Computed values

At the PBEsol level, the (110) facet of Ba₂SrMg in No. 99 (12.0 Å film) (remark: doubtful) shows an electronic density of states near the Fermi level (within about 0.2 eV) of 1.435 states/eV per atom.
At the PET-OMat-S (machine-learned potential) level, the (100) facet of Zr₂Co₂Cu in No. 127 (13.2 Å film) shows a γ_surf of 1.75 J/m2.
At the r²SCAN level, the (010) surface of Ag2HgSnS3Te in Cm (16.3 Å film) shows an EA of 5.16 eV.
At the r2SCAN+D3(BJ) level, a neutral P-on-As antisite defect (P_As) in B₃PAsSb in No. 8 (36-atom cell, from the pure elements) (remark: doubtful: it includes the strain energy of another functional's geometry) shows a defect formation energy of -0.57 eV.